First-principles data

| Crystal | Space group | Theory | Remark | Result |
|---|---|---|---|---|
| Cs2KMoCl6 | Fm-3m, cubic | hybrid DFT (HSE06) | - | calculated least direct gap 3.76 eV |
| PdP2S6 | C2, monoclinic | hybrid DFT (HSE06) | - | calculated least direct gap 1.51 eV; calculated band gap with spin-orbit coupling 1.27 eV |
| Ba2ZnB6O12 | P-1 | hybrid DFT (HSE06) | - | calculated least direct gap 6.27 eV; calculated band gap with spin-orbit coupling 6.03 eV |
| Pr4Si2O7Se3 | I41/amd | hybrid DFT (HSE06) | 4f levels left out | calculated least direct gap 3.27 eV |